DFT results

Q: What does PBE+D3 give for Al2Se2Te (R-3m)?
A: The average DOS within approximately ±0.2 eV of the Fermi level is 0.185 states/eV per atom, the Hill shear modulus is 22.42 GPa, the E_VRH is 56.30 GPa, the stiffness matrix element C11 is 116.1 GPa, the stiffness matrix element C12 is 35.76 GPa and the stiffness matrix element C13 is 13.87 GPa.